Computed values

oxygen vacancy in amorphous gallium–zinc oxide (Ga:Zn atomic ratio 1:5)
functional: HSE06
remark: a learned potential made the glass; not checked against measurements
spread (σ) between samples of the long-range migration energy barrier from the most stable site, charge +2: 0.16 eV

monoclinic ZrO₂ (space group P2₁/c), Nᵢ, charge -2, spin 1/2, about C1 symmetry, nucleus: N with 3 Zr at 2.12 to 2.18 Å and 2 O at 2.20 to 2.42 Å, part of the defect and with the most spin
functional: r2SCAN on HSE06 geometries
remark: this charge is never the stable one
¹⁴N nuclear quadrupole coupling constant: 4.89 MHz
net unpaired spin inside the atomic Voronoi polyhedron: 0.732 electrons

bare Ru(0001), reaction [C5H6O2]H* + Ru(dmpd)2 → [C5H6O2]Ru(dmpd)* + Hdmpd (Ru(dmpd)2 = bis(2,4-dimethylpentadienyl)ruthenium) at a full inhibitor layer of acetylacetone (enol) (bound by Hacac → C5H7O2* + ½ H2; 2.5 per nm²), 1.57 nm² cell
functional: optB88-vdW//r2SCAN+rVV10
remark: not checked against measurements
TS energy relative to separated reactants: 0.98 eV
activation barrier relative to the adsorbed state: 1.99 eV
reaction energy from the separated reactants to the adsorbed products: 0.11 eV
reaction energy from the separated reactants to the separated products: 0.30 eV

α-cristobalite SiO₂(101) surface with a single-silanol density of 4.9 nm⁻², reaction O-Hf(OEt)3* → O-Hf(OH)(OEt)2* + CH2=CH2 (alkene elimination; following O-H* + Hf(OEt)4 → O-Hf(OEt)3* + EtOH; the grafted Hf is bonded to one O and one OH of the surface), periodic surface cell, 1.63 nm²
functional: ωB97M-V//r2SCAN+rVV10
remark: not checked against measurements
Ea from an intermediate: 2.49 eV
backward barrier from the adsorbed products: 1.47 eV